DFT results

DFT-r2SCAN run on modified-fluorite RuO2 finished: mean Bader effective charge Q_B of Ru = 1.84 e, mean Bader effective charge Q_B of O = -0.92 e
DFT-r2SCAN run on La4Ag2AuIn (R-3m, rhombohedral) finished: incompressibility = 58 GPa
DFT-r2SCAN run on FeIr5Al6 (Cmmm, orthorhombic) finished: mean Bader effective charge Q_B of Fe = -1.01 e, mean Bader effective charge Q_B of Ir = -2.50 e, mean Bader effective charge Q_B of Al = 2.26 e
r2SCAN+rVV10 run on Rb2CeCl8 (C2/m, monoclinic) finished: V/N = 32.3 Å^3/atom